r²SCAN run on Ru [P63/mmc], Mn on Ru's site at the top of the slip by 1/3[1-100] on (0001) (remark: not checked against measurements; the reference site may not be converged; this method probably overstates the magnetism) finished: E_seg at the site nearest the fault plane, negative for binding = -0.364 eV, change in fault energy per 1% of sites, estimated for a dilute random solid solution = -18.6 mJ/m²
HSE06 on r2SCAN geometries run on GaN [P6₃mc], Zr_Ga at the (101̄0) IDB* inversion domain boundary, in the q = +1 charge state (remark: not checked against measurements) finished: E_seg at the site nearest the fault plane, negative for binding = -0.065 eV, ΔE_seg (most favorable site near the fault, negative = segregation favored) = -0.074 eV
PBEsol on r2SCAN geometries run on Cu [Fm3̄m], substitutional Pb on the Cu site at the maximum of the generalized stacking fault energy (GSFE) curve for 1/2[11̄0] slip on the (110) plane (remark: not checked against measurements) finished: E_seg at the site nearest the fault plane, negative for binding = -0.356 eV
PBEsol on r2SCAN geometries run on TiN [Fm-3m], F on N's site at the coherent twin boundary through the cations on (111) (remark: not checked against measurements; the reference site may not be converged) finished: E_seg at the site nearest the fault plane, negative for binding = -0.002 eV
PBEsol on rescaled r2SCAN geometries (VASP) run on Si [P6₃/mmc], Si-site Sn substitution at the I3 (T2) fault lying in the (0001) plane, in the q = 0 charge state (remark: not checked against measurements) finished: E_seg at the site nearest the fault plane, negative for binding = 0.009 eV
r2SCAN (VASP) run on Ag [Fm3̄m], Te_Ag at the (111) intrinsic stacking fault (remark: not checked against measurements) finished: E_seg at the site nearest the fault plane, negative for binding = -0.066 eV
BEEF-vdW on rescaled rev-vdW-DF2 geometries run on Cu substituting for one Sc atom at a depth of 2.6 Å in Sc-terminated ScSi(010), axes c < a < b (remark: the same calculation in rev-vdW-DF2 missed its lab check on pure metals; reference state: run without spin, though it may be magnetic) finished: energy change on moving the impurity to this site from an equivalent site 4.8 Å below the surface = -0.02 eV
r2SCAN (VASP) run on SiC [P6₃mc], Ga_Si at the (0001) double Shockley stacking fault (2SSF) of type (6,2), 4H polytype, Zhdanov notation read towards the Si face, charge state -1 (remark: not checked against measurements; uncertain by about 0.01 eV from the potential step across the fault) finished: segregation energy (on the site nearest the fault plane, negative if bound, from the bulk's hexagonal site, from the side of the polar fault on which the guest's energy is lower) = 0.213 eV, segregation energy (on the lowest site near the fault, negative if bound, from the bulk's hexagonal site, from the side of the polar fault on which the guest's energy is lower) = 0.079 eV